Simulation summary

SrFe2AsP [I4mm] by r2SCAN meta-GGA => field gradient Vzz (As) -1.60 ×10²¹ V/m², field gradient's asymmetry (As) 0.23, quadrupole coupling size (As) 12.0 MHz, highest NQR line (As) 6.05 MHz, field gradient Vzz (P) 0.34 ×10²¹ V/m², field gradient's asymmetry (P) 0.18
ScNi7 [P-6m2] by r2SCAN meta-GGA => field gradient Vzz (Sc) -0.83 ×10²¹ V/m², field gradient's asymmetry (Sc) 0.00, quadrupole coupling size (Sc) 4.40 MHz, highest NQR line (Sc) 0.942 MHz
BaAlSbS4 [P21/m] by r2SCAN+rVV10 => field gradient Vzz (Ba) -5.37 ×10²¹ V/m², field gradient's asymmetry (Ba) 0.99, quadrupole coupling size (Ba) 30.6 MHz, highest NQR line (Ba) 17.6 MHz, field gradient Vzz (Al) -1.65 ×10²¹ V/m², field gradient's asymmetry (Al) 0.22
low-temperature LiGaSi2O6 clinopyroxene by r2SCAN meta-GGA => field gradient Vzz (Li) -0.11 ×10²¹ V/m², field gradient's asymmetry (Li) 0.47, quadrupole coupling size (Li) 0.106 MHz, highest NQR line (Li) 0.055 MHz, field gradient Vzz (Ga) -1.23 ×10²¹ V/m², field gradient's asymmetry (Ga) 0.61
CaMgAgGa2 [I-4m2] by r2SCAN meta-GGA => field gradient Vzz (Ca) 1.38 ×10²¹ V/m², field gradient's asymmetry (Ca) 0.00, quadrupole coupling size (Ca) 1.36 MHz, highest NQR line (Ca) 0.291 MHz, field gradient Vzz (Mg) -0.62 ×10²¹ V/m², field gradient's asymmetry (Mg) 0.00
BaZn(BO3)F [P-6] by r2SCAN meta-GGA => field gradient Vzz (O) 5.80 ×10²¹ V/m², field gradient's asymmetry (O) 0.55, quadrupole coupling size (O) 3.59 MHz, highest NQR line (O) 1.02 MHz, field gradient Vzz (F) 4.55 ×10²¹ V/m², field gradient's asymmetry (F) 0.00
Mg5Ni6Al [Immm] by r2SCAN meta-GGA => field gradient Vzz (Al) -0.20 ×10²¹ V/m², field gradient's asymmetry (Al) 0.25, quadrupole coupling size (Al) 0.714 MHz, highest NQR line (Al) 0.211 MHz
RbAgMg2F6 [P4/mmm] by r2SCAN meta-GGA => field gradient Vzz (Mg) -0.079 ×10²¹ V/m², field gradient's asymmetry (Mg) 0.00, quadrupole coupling size (Mg) 0.382 MHz, highest NQR line (Mg) 0.115 MHz
Yb2Si2O7 [C2/m] by r2SCAN meta-GGA => field gradient Vzz (Si) 2.02 ×10²¹ V/m², field gradient's asymmetry (Si) 0.28
Tl2AgCrI6 [R3] by r2SCAN+U+rVV10 => field gradient Vzz (Ag) 14.9 ×10²¹ V/m², field gradient's asymmetry (Ag) 0.00, field gradient Vzz (Cr) -0.112 ×10²¹ V/m², field gradient's asymmetry (Cr) 0.00, quadrupole coupling size (Cr) 0.406 MHz, highest NQR line (Cr) 0.203 MHz
SrNiGa6 [P4/mmm] by r2SCAN meta-GGA => field gradient Vzz (Sr) 2.77 ×10²¹ V/m², field gradient's asymmetry (Sr) 0.00, quadrupole coupling size (Sr) 20.5 MHz, highest NQR line (Sr) 3.41 MHz, field gradient Vzz (Ni) -1.44 ×10²¹ V/m², field gradient's asymmetry (Ni) 0.00
KGaZrCl6 [P42nm] by r2SCAN+rVV10 => field gradient Vzz (K) 0.037 ×10²¹ V/m², field gradient's asymmetry (K) 0.55, quadrupole coupling size (K) 0.055 MHz, highest NQR line (K) 0.029 MHz, field gradient Vzz (Ga) -1.40 ×10²¹ V/m², field gradient's asymmetry (Ga) 0.87
Li4NiV3(PO4)4 [Pm] by r2SCAN+U => field gradient Vzz (Ni) -0.99 ×10²¹ V/m², field gradient's asymmetry (Ni) 0.08, quadrupole coupling size (Ni) 3.88 MHz, highest NQR line (Ni) 1.94 MHz
Sr2TiPt4Sn3 [P-4m2] by r2SCAN meta-GGA => field gradient Vzz (Sr) 1.79 ×10²¹ V/m², field gradient's asymmetry (Sr) 0.58, quadrupole coupling size (Sr) 13.2 MHz, highest NQR line (Sr) 2.14 MHz, field gradient Vzz (Ti) 1.19 ×10²¹ V/m², field gradient's asymmetry (Ti) 0.00
BaNpSe3 [Pnma] by r2SCAN+rVV10 => field gradient Vzz (Ba) -1.73 ×10²¹ V/m², field gradient's asymmetry (Ba) 0.47, quadrupole coupling size (Ba) 9.90 MHz, highest NQR line (Ba) 5.13 MHz
RbMgInF6 [Imma] by r2SCAN meta-GGA => field gradient Vzz (Rb) -2.32 ×10²¹ V/m², field gradient's asymmetry (Rb) 0.62, quadrupole coupling size (Rb) 7.48 MHz, highest NQR line (Rb) 3.97 MHz, field gradient Vzz (Mg) -1.76 ×10²¹ V/m², field gradient's asymmetry (Mg) 0.01
SrAg2In2 [I4/mmm] by r2SCAN meta-GGA => field gradient Vzz (Sr) -0.29 ×10²¹ V/m², field gradient's asymmetry (Sr) 0.00, quadrupole coupling size (Sr) 2.16 MHz, highest NQR line (Sr) 0.360 MHz, field gradient Vzz (Ag) 4.57 ×10²¹ V/m², field gradient's asymmetry (Ag) 0.00
W3CoB4 [Pmm2] by r2SCAN meta-GGA => field gradient Vzz (Co) 1.96 ×10²¹ V/m², field gradient's asymmetry (Co) 0.60, quadrupole coupling size (Co) 19.9 MHz, highest NQR line (Co) 4.10 MHz
CsNiPaTe3 [P21/m] by r2SCAN+rVV10 => field gradient Vzz (Cs) -6.17 ×10²¹ V/m², field gradient's asymmetry (Cs) 0.73, quadrupole coupling size (Cs) 0.511 MHz, highest NQR line (Cs) 0.103 MHz, field gradient Vzz (Ni) 4.83 ×10²¹ V/m², field gradient's asymmetry (Ni) 0.56
MgPd15Sb4 [P4/mmm] by r2SCAN meta-GGA => field gradient Vzz (Mg) 0.32 ×10²¹ V/m², field gradient's asymmetry (Mg) 0.00, quadrupole coupling size (Mg) 1.55 MHz, highest NQR line (Mg) 0.466 MHz
BaFeRhAs2 [I-4m2] by r2SCAN meta-GGA => field gradient Vzz (Ba) -6.88 ×10²¹ V/m², field gradient's asymmetry (Ba) 0.01, quadrupole coupling size (Ba) 39.3 MHz, highest NQR line (Ba) 19.6 MHz, field gradient Vzz (Fe) 1.60 ×10²¹ V/m², field gradient's asymmetry (Fe) 0.82
La2TeF4 [R-3m] by r2SCAN meta-GGA => field gradient Vzz (La) 4.97 ×10²¹ V/m², field gradient's asymmetry (La) 0.00, quadrupole coupling size (La) 24.8 MHz, highest NQR line (La) 5.30 MHz, field gradient Vzz (Te) 3.10 ×10²¹ V/m², field gradient's asymmetry (Te) 0.00
C18H18ClFeN [P-1] by r2SCAN+rVV10 => field gradient Vzz (N) -11.0 ×10²¹ V/m², field gradient's asymmetry (N) 0.04, quadrupole coupling size (N) 5.44 MHz, highest NQR line (N) 4.14 MHz, field gradient Vzz (Fe) 11.8 ×10²¹ V/m², field gradient's asymmetry (Fe) 0.01
RuSeS [Fdd2] by r2SCAN meta-GGA => field gradient Vzz (Ru) -5.18 ×10²¹ V/m², field gradient's asymmetry (Ru) 0.91, quadrupole coupling size (Ru) 57.6 MHz, highest NQR line (Ru) 15.5 MHz, field gradient Vzz (Se) 30.1 ×10²¹ V/m², field gradient's asymmetry (Se) 0.28
TlBaO2Br [Cmcm] by r2SCAN meta-GGA => field gradient Vzz (Tl) -83.7 ×10²¹ V/m², field gradient's asymmetry (Tl) 0.03, field gradient Vzz (Ba) 12.7 ×10²¹ V/m², field gradient's asymmetry (Ba) 0.25, quadrupole coupling size (Ba) 72.4 MHz, highest NQR line (Ba) 36.6 MHz
Rb2AsP2 [Fmmm] by r2SCAN+rVV10 => field gradient Vzz (As) -18.8 ×10²¹ V/m², field gradient's asymmetry (As) 0.68, quadrupole coupling size (As) 142 MHz, highest NQR line (As) 76.2 MHz, field gradient Vzz (P) -7.06 ×10²¹ V/m², field gradient's asymmetry (P) 0.95
CsZnTiOF5 [Imma] by r2SCAN meta-GGA => field gradient Vzz (O) -0.49 ×10²¹ V/m², field gradient's asymmetry (O) 0.22, quadrupole coupling size (O) 0.303 MHz, highest NQR line (O) 0.090 MHz
RaLaZnAmO5 [Fmmm] by r2SCAN meta-GGA => field gradient Vzz (Ra) -17.1 ×10²¹ V/m², field gradient's asymmetry (Ra) 0.19, field gradient Vzz (La) 10.6 ×10²¹ V/m², field gradient's asymmetry (La) 0.25, quadrupole coupling size (La) 53.0 MHz, highest NQR line (La) 11.3 MHz
Mg14CoCrO16 [P4/mmm] by r2SCAN+U => field gradient Vzz (Co) -5.31 ×10²¹ V/m², field gradient's asymmetry (Co) 0.22, quadrupole coupling size (Co) 53.9 MHz, highest NQR line (Co) 11.5 MHz, field gradient Vzz (Cr) -4.16 ×10²¹ V/m², field gradient's asymmetry (Cr) 0.00
Ca2FeTeO6 [P-1] by r2SCAN+U => field gradient Vzz (Te) 5.52 ×10²¹ V/m², field gradient's asymmetry (Te) 0.28
Ta2Cr3Mn [R-3m] by r2SCAN meta-GGA => field gradient Vzz (Ta) -0.82 ×10²¹ V/m², field gradient's asymmetry (Ta) 0.81, quadrupole coupling size (Ta) 63.0 MHz, highest NQR line (Ta) 12.5 MHz, field gradient Vzz (Cr) 1.35 ×10²¹ V/m², field gradient's asymmetry (Cr) 0.78
IrSiS [P21/c] by r2SCAN meta-GGA => field gradient Vzz (Si) -6.98 ×10²¹ V/m², field gradient's asymmetry (Si) 0.19, field gradient Vzz (S) -2.13 ×10²¹ V/m², field gradient's asymmetry (S) 0.96, quadrupole coupling size (S) 3.57 MHz, highest NQR line (S) 2.04 MHz